r2SCAN+U predicts that BaLa2NiO5 (P4/nmm) has a volume per atom of 15.2 Å3/atom. r2SCAN predicts that a (13-1)-oriented surface of NaAgAu2Hf2O6 (C2/m) has a specific surface energy of 0.87 J m-2. r2SCAN predicts that Ti5Ta2Si2N10 (P-3m1) has a density of 6.89 g/cm^3, a signed distance to the hull of all other phases (positive above) of 65 meV/atom, a cohesive energy of 6.66 eV atom⁻¹ and a N(E_F) of 0.24 per eV per atom. G0W0 with spin-orbit coupling gives AsON (Pmn21) a computed band gap E_g of 2.14 eV. r2SCAN+rVV10 gives Zr3Ti3W4Se6S14 (P3) a volume per atom of 21.5 Å3/atom. r2SCAN+rVV10 gives Mo3N5 (Cmcm) a volume per atom of 11.9 Å3/atom. r2SCAN predicts that Zn4GaAlAs2Se4 (C2) has a computed band gap E_g of 1.77 eV. HSE06 gives Bi3Sb2Br5F10 (C2/m) a computed minimum vertical gap between the valence and conduction bands of 4.36 eV and a computed band gap in the presence of spin-orbit coupling of 3.53 eV. r2SCAN predicts that Y2RhCuAs2 (Pmmn) has an enthalpy of formation of -1.14 eV atom⁻¹. r2SCAN+rVV10 predicts that a (013)-oriented surface of CdSiAsP (I212121) has a specific surface energy of 0.90 J m-2. r2SCAN predicts that a (001)-oriented surface of Y2ZrN3 (I4/mmm) has a WF of 1.70 eV. r2SCAN+rVV10 predicts that HfGe2MoTe3O2F16 (C2) has an enthalpy of formation of -2.55 eV atom⁻¹. r2SCAN+rVV10 predicts that the point defect V_O^0 in BaY2O2 (I4/mmm) has a vacancy-induced change in total magnetic moment of 0.00 Bohr magnetons. r2SCAN predicts that Th4Co17Ir3 (P-62m) has a maximum local magnetic moment of 1.87 Bohr magnetons, a μ_0M of 0.89 T, an absolute spin polarisation at the Fermi level of 62 % and an E(lowest non-FM order) − E(FM) of 63 meV per magnetic atom. RPBE gives a (001)-oriented surface of Ba2Ru3Ga8 (C2/m) (slab: large) an energy of carbon adsorption with the revised Perdew–Burke–Ernzerhof (RPBE) functional of 3.04 eV, an energy of oxygen adsorption with the revised Perdew–Burke–Ernzerhof (RPBE) functional of -1.03 eV and a RPBE adsorption energy difference E_ads(C) − E_ads(O) of 4.07 eV. r2SCAN predicts that Ba4Hf2Nb4O13 (I4/mmm) has a density of 7.37 g/cm^3, a signed distance to the hull of all other phases (positive above) of 34 meV/atom, a cohesive energy of 6.74 eV atom⁻¹ and a N(E_F) of 0.11 per eV per atom. r2SCAN predicts that a (100)-oriented surface of Fe2CoSi3 (Cmmm) has a WF of 4.81 eV. r2SCAN+rVV10 gives AlNbMoO6 (Cmmm) a modulus of rigidity (G) of 121 GPa and a Young's modulus of 313 GPa. LDA predicts that ScCu4P2 (P42/mnm) has a density of 6.81 g/cm^3 and a N(E_F) of 0.26 per eV per atom. HSE06 gives CaMgAlPN4 (P31) a computed minimum vertical gap between the valence and conduction bands of 4.73 eV. r2SCAN+U gives PbCdV2O8 (C2/m) a density of 5.29 g/cm^3 and a signed distance to the hull of all other phases (positive above) of 30 meV/atom. HSE06 gives Ge6Si11 (R-3m) an enthalpy of formation of 0.06 eV atom⁻¹. r2SCAN predicts that Ac4Be3O9 (P212121) has a volume per atom of 14.1 Å3/atom. HSE06 without dispersion (on r2SCAN+rVV10's structures) predicts that NaSnP (P63mc) (scheme: MBD-FI, parts: layers) has a HSE06 exfoliation energy without dispersion correction of 51.0 meV/Å².